First-principles data

- zinc-blende ZnS, (In_Zn–V_Zn) defect complex, in the energetically most favorable arrangement on its migration route: DFT-PBEsol (remark: a rival form or path lies close; not checked against measurements) relaxation volume (charge -1, Fermi level at the valence band top) -1.3 Å³, relaxation volume (charge -1, Fermi level at the conduction band bottom) -10.1 Å³
- polar orthorhombic HfO2 (space group #29), (Mg_Hf–Y_Hf) defect complex, most favourable atomic arrangement for each defect charge: DFT (r2SCAN) (remark: not checked against measurements) relaxation volume (charge -1, Fermi level at the valence band top) 7.4 Å³, relaxation volume (charge -1, Fermi level at the conduction band bottom) 5.6 Å³, slope of the formation energy with tensile biaxial strain in the (001) plane (charge -1, Fermi level at the valence band top) -48 meV/%, slope of the formation energy with tensile strain under uniaxial stress along [100] (charge -1, Fermi level at the valence band top) 71 meV/%
- zinc-blende BAs, Cr_B defect, most favourable atomic arrangement for each defect charge: DFT (r2SCAN) (remark: not checked against measurements) relaxation volume (charge 0) 15.8 Å³, slope of the formation energy with tensile biaxial strain in the (001) plane (charge 0, minimum over orientations) -265 meV/%, slope of the formation energy with tensile biaxial strain in the (001) plane (charge 0, maximum over orientations) -188 meV/%, slope of the formation energy with tensile strain under uniaxial stress along [110] (charge 0, minimum over orientations) -194 meV/%, slope of the formation energy with tensile strain under uniaxial stress along [110] (charge 0, maximum over orientations) -67 meV/%
- CaF2 (space group #225), (Na_Ca–F_i) defect complex, most favourable atomic arrangement for each defect charge: DFT (r2SCAN) (remark: not checked against measurements) relaxation volume (charge +1, Fermi level at the valence band top) 14.2 Å³, relaxation volume (charge +1, Fermi level at the conduction band bottom) 25.0 Å³
- zinc-blende GaP (space group F-43m), Si on Ga's site next to Si on Ga's site, in its lowest form at each charge: DFT (r2SCAN) (remark: not checked against measurements) relaxation volume (charge 0) -5.1 Å³, slope of the formation energy with tensile biaxial strain in the (001) plane (charge 0, minimum over orientations) 11 meV/%, slope of the formation energy with tensile biaxial strain in the (001) plane (charge 0, maximum over orientations) 73 meV/%, slope of the formation energy with tensile strain under uniaxial stress along [110] (charge 0, minimum over orientations) -19 meV/%, slope of the formation energy with tensile strain under uniaxial stress along [110] (charge 0, maximum over orientations) 39 meV/%
- zircon (ZrSiO4), (P_Si–P_Si) defect complex, most favourable atomic arrangement for each defect charge: hybrid DFT (HSE06) (remark: the pair may not be bound; not checked against measurements) relaxation volume (charge -2, Fermi level at the valence band top) 11.0 Å³, relaxation volume (charge -2, Fermi level at the conduction band bottom) 2.2 Å³, slope of the formation energy with tensile biaxial strain in the (001) plane (charge -2, Fermi level at the valence band top) -66 meV/%, slope of the formation energy with tensile strain under uniaxial stress along [100] (charge -2, Fermi level at the valence band top, minimum over orientations) -39 meV/%, slope of the formation energy with tensile strain under uniaxial stress along [100] (charge -2, Fermi level at the valence band top, maximum over orientations) -24 meV/%
- BN (space group #216), (La_B–V_B) defect complex, in the energetically most favorable arrangement on its migration route: DFT-PBEsol (remark: not checked against measurements) relaxation volume (charge -3, Fermi level at the valence band top) 24.2 Å³, relaxation volume (charge -3, Fermi level at the conduction band bottom) 22.9 Å³
- Cu2O (space group #224), Pd_i defect, in the energetically most favorable arrangement on its migration route: DD-r²SCAN (remark: a rival form or path lies close; not checked against measurements) relaxation volume (charge 0) 9.3 Å³
- HfSiO4 (space group #141), (La_Hf–Y_Hf) defect complex, most favourable atomic arrangement for each defect charge: HSEsol (remark: not checked against measurements) relaxation volume (charge +1, Fermi level at the valence band top) 26.2 Å³, relaxation volume (charge +1, Fermi level at the conduction band bottom) 29.8 Å³
- 4H-SiC, (C_Si–Ga_Si) defect complex, most favourable atomic arrangement for each defect charge: DD-r²SCAN (remark: not checked against measurements) relaxation volume (charge 0) -5.5 Å³, slope of the formation energy with tensile biaxial strain in the (001) plane (charge 0) 176 meV/%, slope of the formation energy with tensile strain under uniaxial stress along [100] (charge 0, minimum over orientations) 29 meV/%, slope of the formation energy with tensile strain under uniaxial stress along [100] (charge 0, maximum over orientations) 90 meV/%
- α-Ge, (V_Ge–F_i) defect complex, most favourable atomic arrangement for each defect charge: hybrid DFT (HSE06) relaxation volume (charge +1, Fermi level at the valence band top) -2.0 Å³, relaxation volume (charge +1, Fermi level at the conduction band bottom) 6.2 Å³, slope of the formation energy with tensile biaxial strain in the (001) plane (charge +1, Fermi level at the valence band top, minimum over orientations) -34 meV/%, slope of the formation energy with tensile biaxial strain in the (001) plane (charge +1, Fermi level at the valence band top, maximum over orientations) 103 meV/%, slope of the formation energy with tensile strain under uniaxial stress along [110] (charge +1, Fermi level at the valence band top, minimum over orientations) -44 meV/%, slope of the formation energy with tensile strain under uniaxial stress along [110] (charge +1, Fermi level at the valence band top, maximum over orientations) 99 meV/%
- MgO (space group #225), (Ga_Mg–Ti_Mg) defect complex, most favourable atomic arrangement for each defect charge: hybrid DFT (HSE06) (remark: not checked against measurements) relaxation volume (charge +1, Fermi level at the valence band top) 3.2 Å³, relaxation volume (charge +1, Fermi level at the conduction band bottom) 13.6 Å³